According to r²SCAN, the lithium samarium oxide LiSmO₂ (space group P2₁/c, No. 14) has a net Bader charge of oxygen of -1.50 e.